Calculated properties

PBEsol+D3(BJ) run on InGaSe2 [R3m, no. 160], sheet, number of layers: 3 finished: calculated band gap E_g = 0.70 eV